First-principles data

When the (001) facet of monoclinic C3Nb2V2 (C2/m) (d_slab = 14.9 Å) is calculated with r²SCAN+SOC (remark: doubtful: it includes the strain energy of another functional's geometry), the E_surf is 2.38 J/m^2.
We ran SevenNet-0 (machine-learned potential) on the (100) facet of tetragonal Cl5Cs2FIr (I4mm) (d_slab = 10.7 Å) and found that its E_surf is 0.09 J/m^2.
We ran WC on the (100) surface of Li4OBr2 (I4/mmm) (9.7 Å film) (remark: doubtful: it includes the strain energy of another functional's geometry) and found that its E_surf is 0.40 J/m^2.
When the (010) facet of monoclinic Al3As3Ga3PSb2 (Cm) (d_slab = 12.3 Å) is calculated with DFT-PBEsol, the E_surf is 0.66 J/m^2.
We ran DFT-PBEsol on the (110) facet of tetragonal Ag2Ta3 (I4/mmm) (d_slab = 4.7 Å) and found that its E_surf is 1.99 J/m^2.
When the (11-20) facet of rhombohedral potassium hexafluorophosphate (KPF6) (R-3) (d_slab = 7.3 Å) is calculated with DFT-r2SCAN, the E_surf is 0.12 J/m^2.
When the (11-20) facet of rhombohedral Ni4Sn2YZn (R-3m) (d_slab = 10.5 Å) is calculated with DFT-PBEsol, the E_surf is 1.43 J/m^2.
We ran r²SCAN+D3(BJ)-ATM on the (110) facet of monoclinic Cu3Ge2Sr (C2/m) (d_slab = 3.9 Å) (remark: doubtful: it includes the strain energy of another functional's geometry) and found that its E_surf is 1.24 J/m^2.
We ran SevenNet-0 (machine-learned potential) on the (11-20) facet of hexagonal CaGe3V (P6_3/mmc) (d_slab = 12.3 Å) and found that its E_surf is 0.99 J/m^2.
We ran DFT-r2SCAN on the (100) facet of tetragonal chromium monosilicide (CrSi) (P4/nmm) (d_slab = 10.5 Å) (remark: doubtful) and found that its E_surf is 2.20 J/m^2.
We ran DFT (LDA) on the (100) surface of AgSbS (Pnma) (6.2 Å film) (remark: doubtful: it includes the strain energy of another functional's geometry) and found that its E_surf is 0.42 J/m^2.
When the (100) facet of monoclinic CuRhSe4 (P2/m) (d_slab = 4.8 Å) is calculated with DFT-HSE06 (remark: doubtful: it includes the strain energy of another functional's geometry), the E_surf is 0.59 J/m^2.
We ran DFT-HSE06 on the (001) facet of orthorhombic Co6NbTi5 (Immm) (d_slab = 11.7 Å) (remark: doubtful: it includes the strain energy of another functional's geometry) and found that its E_surf is 2.68 J/m^2.
We ran PET-MAD-S 1.6 (machine-learned potential) on the (010) surface of BaZnGa (Pnma) (9.7 Å film) and found that its E_surf is 0.52 J/m^2.
When the (100) facet of tetragonal MoNZr (P4/nmm) (d_slab = 4.8 Å) is calculated with SCAN+rVV10 (remark: doubtful: it includes the strain energy of another functional's geometry), the E_surf is 3.35 J/m^2.
We ran MS1 on the (11-20) facet of rhombohedral AlCu3Ni (R3m) (d_slab = 9.1 Å) (remark: doubtful: it includes the strain energy of another functional's geometry) and found that its E_surf is 1.40 J/m^2.
We ran SCAN+rVV10 on the (110) facet of tetragonal SbScSe (P4/nmm) (d_slab = 13.4 Å) (remark: doubtful: it includes the strain energy of another functional's geometry) and found that its E_surf is 0.63 J/m^2.
When the (110) surface of ZnAl3 (P4/mmm) (6.0 Å film) is calculated with r²SCAN+D3(BJ)-ATM, the E_surf is 1.24 J/m^2.
We ran DFT-PBEsol on the (100) surface of Mg2V3O8 (C2/m) (14.6 Å film) and found that its E_surf is 1.15 J/m^2.
We ran DFT-r2SCAN on the (001) facet of orthorhombic AgInSr3 (Cmcm) (d_slab = 11.3 Å) and found that its E_surf is 0.52 J/m^2.
We ran DFT-r2SCAN on the (11-20) surface of ScZrPSe (R3m) (9.2 Å film) and found that its E_surf is 1.40 J/m^2.
When the (111) surface of WFe3 (Pm-3m) (6.2 Å film) is calculated with EAM (force field), the E_surf is 1.86 J/m^2.
When the (100) facet of orthorhombic TaTi3 (Imm2) (d_slab = 7.0 Å) is calculated with EAM (force field), the E_surf is 1.68 J/m^2.
When the (100) facet of orthorhombic Cd2MgS2Se (Imm2) (d_slab = 4.1 Å) is calculated with DFT-PBEsol, the E_surf is 0.40 J/m^2.